r2SCAN+rVV10 gives TlPdCl6 [No. 12] a mh* (DOS) of 13 m₀, a VB effective density of states at 300 K of 1.2e+21 per cm³ and a separation of the two highest valence bands in the VBM spin channel of 0.00 eV.
r2SCAN+rVV10 gives Ti2NbTe6 [C2/m] a d ln μ/d ln V of the magnetic moment μ of 3.44 and a bulk modulus B of 28.2 GPa.
r²SCAN predicts that Sc4HfIr5 [No. 123] has a modulus of elasticity in shear of 80.9 GPa, a modulus of elasticity of 211 GPa, a Poisson ratio of 0.31, a mass density of 13 g/cm³, a bulk modulus B of 182 GPa and an A^U of 0.16.
r2SCAN+U+rVV10 predicts that Na3Li3MnI8 [No. 166] has a mean atomic volume of 31 Å³ per atom.
r²SCAN predicts that MnPt5Bi [No. 123] has an unscreened Drude ħω_p of 4.64 eV, a minimum Drude plasma frequency over polarization directions of 4.58 eV, a lowest volume plasmon energy Ep of 20.37 eV, a −ε1/ε2 at 633 nm of 0.28, a total solar absorptance of an opaque surface of 33 % and a luminous transmittance of a 10 nm thick film of 15 %.
r2SCAN+rVV10 gives ThSnI6 [P-31c] a ΔE_hull of 39 meV atom⁻¹, an E_coh of 3.35 eV atom⁻¹, a mass density of 5.32 g/cm³ and a heat of formation with spin-orbit effects included of -1.017 eV atom⁻¹.
r²SCAN gives Au6AlSn [C2/m] an average interband contribution to Im(ε) in the 800–2500 nm range of 54.
r²SCAN gives MgP8N14 [No. 63] an EFG Vzz (Mg) of 2.07 ×10²¹ V/m², an asymmetry parameter of the electric field gradient at Mg of 0.07, an absolute value of eQV_zz/h at the magnesium nucleus of 9.97 MHz and a frequency of the uppermost Mg NQR line of 2.99 MHz.